MS2 run on Nb6InSn intermetallic (space group Pm-3, cubic) finished: V/N = 18 Å^3/atom
DFT-PBEsol run on WMo2Pt (space group P4/mmm) finished: lowest zone-centre optic mode frequency (negative when imaginary) = 126.9 cm^-1, e-ph resistivity at 300 K (I ∥ ab) = 13.22 μΩ-cm, c-axis resistivity due to electron-phonon scattering at 300 K = 11.98 μΩ-cm, dimensionless electron–phonon coupling λel-ph = 0.667, mean free path le of conduction electrons at 300 K = 5.136 nm